Simulation summary

HSE06 run on KBiO2 [C2/c] finished: birefringence at 248 nm from the HSE06 band structure = 0.708, HSE06 refractive index at 248 nm = 2.43